Crystal, Symmetry, Method, Mean distance from Nb to its 3 nearest neighbours [Å], Mean distance from W to its 3 nearest neighbours [Å]
Ta4NbWCN5, Pm, DFT (PBE), 2.189, 2.020